Calculated properties

Q: What does r²SCAN give for the C_Al defect in w-aluminum nitride (q = 0, point group Cs)?
A: The average C–N bond length over 3 bonds to the defect C is 1.496 Å and the total spin moment m_spin is 1 μB.